detailed balance with unit sticking on r2SCAN+rVV10//rev-vdW-DF2 gives SiHI3 on Si-terminated C54-TiSi2(111) (remark: the same calculation in rev-vdW-DF2 missed its lab check on binding energies; some starts fell apart, so it may be short-lived) a log₁₀ of the desorption rate coefficient in s⁻¹ at 200 °C of 11.1, a log₁₀ of the desorption rate coefficient in s⁻¹ at 300 °C of 12.1 and a log₁₀ of the desorption rate coefficient in s⁻¹ at 400 °C of 12.7.
detailed balance with unit sticking on optB88-vdW//rev-vdW-DF2 gives SiF3CH3 adsorbed on Ir(111) (remark: the same calculation in rev-vdW-DF2 missed its lab check on binding energies) a log₁₀ of the desorption rate coefficient in s⁻¹ at 200 °C of 11.7, a log₁₀ of the desorption rate coefficient in s⁻¹ at 300 °C of 12.2 and a log₁₀ of the desorption rate coefficient in s⁻¹ at 400 °C of 12.6.
detailed balance with unit sticking on r2SCAN+rVV10//rev-vdW-DF2 predicts that the Zn(C2H5)(hfac) species adsorbed on a (0001)-oriented ruthenium surface (hfac: hexafluoroacetylacetonate) (remark: the same calculation in rev-vdW-DF2 missed its lab check on binding energies) has a log₁₀ of the desorption rate coefficient in s⁻¹ at 200 °C of -19.5, a log₁₀ of the desorption rate coefficient in s⁻¹ at 300 °C of -12.6 and a log₁₀ of the desorption rate coefficient in s⁻¹ at 400 °C of -7.8.
detailed balance with unit sticking on optB88-vdW//rev-vdW-DF2 gives cyclo[C(CH2CH3)CH2CH2CH2CH] adsorbed on Ni/Si-terminated NiSi(111) (remark: the same calculation in rev-vdW-DF2 missed its lab check on binding energies) a log₁₀ of the desorption rate coefficient in s⁻¹ at 200 °C of 1.4, a log₁₀ of the desorption rate coefficient in s⁻¹ at 300 °C of 4.4 and a log₁₀ of the desorption rate coefficient in s⁻¹ at 400 °C of 6.5.
detailed balance with unit sticking on r2SCAN+rVV10//rev-vdW-DF2 predicts that CH3CHCH2 adsorbed on the Co/Si-terminated CoSi2(110) surface (remark: the same calculation in rev-vdW-DF2 missed its lab check on binding energies) has a log₁₀ of the desorption rate coefficient in s⁻¹ at 200 °C of 2.3, a log₁₀ of the desorption rate coefficient in s⁻¹ at 300 °C of 5.0 and a log₁₀ of the desorption rate coefficient in s⁻¹ at 400 °C of 6.8.
detailed balance with unit sticking on rev-vdW-DF2 predicts that Al(EtCp)(CH3)2 adsorbed on Al/Ni-terminated NiAl(110) (remark: this method missed its lab check on binding energies) has a log₁₀ of the desorption rate coefficient in s⁻¹ at 200 °C of 6.6, a log₁₀ of the desorption rate coefficient in s⁻¹ at 300 °C of 8.9 and a log₁₀ of the desorption rate coefficient in s⁻¹ at 400 °C of 10.4.
detailed balance with unit sticking on optB88-vdW//rev-vdW-DF2 gives CH3F* on Mo(110) (remark: the same calculation in rev-vdW-DF2 missed its lab check on binding energies) a log₁₀ of the desorption rate coefficient in s⁻¹ at 200 °C of 11.1, a log₁₀ of the desorption rate coefficient in s⁻¹ at 300 °C of 11.6 and a log₁₀ of the desorption rate coefficient in s⁻¹ at 400 °C of 12.0.
detailed balance with unit sticking on RPBE//rev-vdW-DF2 gives MoBr3 on the Mo/Si-terminated (110) surface of tetragonal MoSi2 (remark: the same calculation in rev-vdW-DF2 missed its lab check on binding energies) a log₁₀ of the desorption rate coefficient in s⁻¹ at 200 °C of -16.4, a log₁₀ of the desorption rate coefficient in s⁻¹ at 300 °C of -10.4 and a log₁₀ of the desorption rate coefficient in s⁻¹ at 400 °C of -6.2.
detailed balance with unit sticking on RPBE//rev-vdW-DF2 gives Si2H6 adsorbed on CsCl-type RuSi(110) with Ru/Si termination (remark: the same calculation in rev-vdW-DF2 missed its lab check on binding energies; an adsorbate has partly split) a log₁₀ of the desorption rate coefficient in s⁻¹ at 200 °C of -0.7, a log₁₀ of the desorption rate coefficient in s⁻¹ at 300 °C of 2.5 and a log₁₀ of the desorption rate coefficient in s⁻¹ at 400 °C of 4.7.
detailed balance with unit sticking on optB88-vdW//rev-vdW-DF2 predicts that fluorine adatom on the (0001) face of Ti5Si3 with both silicon and titanium in the terminating layer (remark: the same calculation in rev-vdW-DF2 missed its lab check on binding energies; the program warned about an electronic state) has a log₁₀ of the desorption rate coefficient in s⁻¹ at 200 °C of -53.4, a log₁₀ of the desorption rate coefficient in s⁻¹ at 300 °C of -41.5 and a log₁₀ of the desorption rate coefficient in s⁻¹ at 400 °C of -33.1.
detailed balance with unit sticking on rev-vdW-DF2 gives TiCl4 adsorbed on the N/Ti-terminated TiN(100) surface (remark: this method missed its lab check on binding energies) a log₁₀ of the desorption rate coefficient in s⁻¹ at 200 °C of -21.9, a log₁₀ of the desorption rate coefficient in s⁻¹ at 300 °C of -15.0 and a log₁₀ of the desorption rate coefficient in s⁻¹ at 400 °C of -10.1.
detailed balance with unit sticking on optB88-vdW//rev-vdW-DF2 predicts that atomic I adsorbate/Cu(111) system (remark: the same calculation in rev-vdW-DF2 missed its lab check on binding energies) has a log₁₀ of the desorption rate coefficient in s⁻¹ at 200 °C of -15.7, a log₁₀ of the desorption rate coefficient in s⁻¹ at 300 °C of -10.6 and a log₁₀ of the desorption rate coefficient in s⁻¹ at 400 °C of -7.0.